Simulation summary

With hybrid DFT (HSE06), we obtain for a Hg_Ga center in zinc-blende GaP in F-43m (most stable configuration of each charge state) (remark: not checked against measurements) a formation energy change ΔE_form of the defect in charge state 0 for a -1.5% hydrostatic change in cell volume of 71 meV, a formation energy change ΔE_form of the defect in charge state 0 for a +1.5% hydrostatic change in cell volume of -69 meV, a formation energy relative to the unstrained crystal at -2% biaxial strain in the (001) plane, most stable orientation, defect charge 0 of 35 meV, a formation energy relative to the unstrained crystal at +2% biaxial strain in the (001) plane, most stable orientation, defect charge 0 of -191 meV, an E_form(ε = -1%) − E_form(ε = 0), uniaxial σ ∥ [110], q = 0, lowest-energy orientation of -20 meV and an E_form(ε = +1%) − E_form(ε = 0), uniaxial σ ∥ [110], q = 0, lowest-energy orientation of -48 meV.

With HSE06 ΔSCF on r²SCAN geometries, we obtain for a Ga atom (with a share of the trapped electrons; neighbours O at 1.87, 1.90 and 1.97 Å; nearest metal Ga at 2.49 Å; 1.63 Å from the defect) at an O vacancy (charge 0; the missing O was bonded to 2 Ga; nearest metals Ga at 1.4 Å, Ga at 1.6 Å, Ga at 2.7 Å, Ga at 3.6 Å and Ga at 3.6 Å) in am-Ga2O3 (remark: not checked against measurements; a learned potential made the glass) a Ga 2p core-level shift (CLS) from the mean Ga binding energy in the pristine film of -0.33 eV.